First-principles data

* TiTaIr2 (No. 123): r2SCAN meta-GGA V/N 15 Å^3/atom
* tricalcium tungstate (Ca3WO6) (No. 146): r2SCAN meta-GGA ΔHf -3.0 eV/atom; vs measured: Ca3WO6 (P21/c): formation enthalpy = -2933 kJ/mol (298 K)
* tin tetrafluoride (SnF4) (No. 139): r2SCAN+rVV10 volumetric mass density 5.11 g/cm³, signed distance to the hull of all other phases (positive above) -539 meV/atom, crystal binding energy relative to isolated atoms 4.08 eV/atom; vs measured: density = 4.78 g/cm³ (tetragonal, 298 K), cohesive energy = 3.69 eV per atom (heats of formation)
* TlTaO3 (P4mm): r2SCAN+rVV10 bulk modulus 142 GPa
* Ta10NbPd (Cmmm): r2SCAN meta-GGA ΔHf -0.1 eV/atom
* CoCr2O6 (No. 136), neutral vacancy on the O sublattice: r2SCAN meta-GGA net magnetic moment of the vacancy supercell relative to the pristine supercell 0.00 Bohr magnetons
* SnTe5 (No. 10), (010) slab: r2SCAN+rVV10 work function Φ 4.6 eV
* RaAg2GeS4 (I222): r2SCAN meta-GGA ΔHf -0.9 eV/atom
* half-Heusler HfRhAs, (110) slab: r2SCAN meta-GGA work function Φ 3.9 eV
* Ba2ZrNbO6 (No. 166): r2SCAN meta-GGA net magnetization 0.0 Bohr magnetons per atom
* Cs10Ag5MnTa4Te20 (No. 15): r2SCAN+rVV10 ΔHf -0.8 eV/atom
* RuSiAsP (No. 26), (001) slab: DFT (PBEsol) surface energy σ 1.4 J m-2
* 3R-niobium disulphide (No. 160), scheme: MBD-FI, parts: layers: HSE06+MBD-FI exfoliation energy at the HSE06+MBD-FI level 23.4 meV Å⁻²
* BiNbO5 (No. 14): r2SCAN meta-GGA net magnetization 0.0 Bohr magnetons per atom
* ScHfRe3Al (No. 186), (0001) slab: DFT (PBEsol) surface energy σ 2.4 J m-2
* RbSr3Cu11AuO16 (No. 44): r2SCANh V/N 14 Å^3/atom